Calculated properties

With TASK, we obtain for an O vacancy near the interface of amorphous SiO2 on amorphous InGaZnO4 (2.2 Å into the amorphous InGaZnO4 from interface 2, at a site bonded to 1 Ga + 2 Zn) (remark: one site in one model; the glass itself may hold the carrier; the defect moves or rebonds away from this site; not converged with the cell's size; an unsure charge correction; a lower structure may be missing; the same calculation in HSE06 missed its lab check) a (+2/0) charge transition level above the VBM of amorphous InGaZnO₄ of 2.05 eV.
Calculations on N-decorated O vacancy near the interface of amorphous Al₂O₃ on amorphous InGaZnO₄ (0.4 angstroms inside the Al₂O₃ (amorphous) from interface 2) with HISS (remark: one site in one model; includes a wider rearrangement of the stack; the same calculation in HSE06 missed its lab check) yield a (+2/-1) charge transition level above the VBM of amorphous InGaZnO₄ of 2.59 eV.
Calculations on O vacancy in the vicinity of the a-InGaZnO₄/a-HfO₂ interface (mixed Ga/In/Zn coordination (2/1/1), 5.1 Å inside a-InGaZnO₄ from interface 1) with TASK (remark: one site in one model; a metastable level in HSE06; the same calculation in HSE06 missed its lab check) yield a (+1/0) charge transition level above the VBM of amorphous InGaZnO₄ of 1.45 eV.